DFT-PBEsol run on PdSi3 (space group Pmmn) (remark: doubtful) finished: electronic density of states near the Fermi level (within about 0.2 eV) = 0.291 states/eV per atom
DFT-PBEsol run on NbRu8 (space group I4/mmm) finished: electronic density of states near the Fermi level (within about 0.2 eV) = 1.128 states/eV per atom